Simulation summary

DFT-r2SCAN gives GdLuO3 in Pba2 a theoretical band gap of 4.0 eV.

DFT-HSE06 predicts that CsCu3O2 in P-3m1 has a theoretical band gap of 2.9 eV.

DFT-HSE06 predicts that Zn2Ru5Te12 in Pmn2_1 has a theoretical band gap of 1.1 eV.

DD-r2SCANH with spin-orbit coupling predicts that SrBe(CN2)2 in Pnma has a theoretical band gap of 6.3 eV.

DFT-HSE06 gives Ta3Rh3Sb4 in I-43d a theoretical band gap of 0.9 eV.

r2SCAN+rVV10 predicts that Cs5OsTa4OF29 in P1 has a theoretical band gap of 0.9 eV.

DFT-HSE06 gives AlSi2C2N in R3m a theoretical band gap of 3.3 eV.

DFT-HSE06 predicts that CdPtTe2Cl2 in P-3m1 has a theoretical band gap of 1.1 eV.

DFT-HSE06 gives Mg2AsI6Br in C2/m a theoretical band gap of 3.2 eV.

When SbAsS3 (amorphous) is measured, the optical gap is 1.93 eV (film, 298 K, indirect allowed Tauc fit, as-prepared, optical transmission). DFT-HSE06 gives SbAsS3 in P2_1 a theoretical band gap of 2.3 eV.

When LiZnAs (F-43m) is measured, the band gap is 1.5 eV (direct). DFT-HSE06 gives half-Heusler LiZnAs in F-43m a theoretical band gap of 1.6 eV.

DFT-HSE06 gives ZrMo2O8 in C2/m a theoretical band gap of 4.3 eV.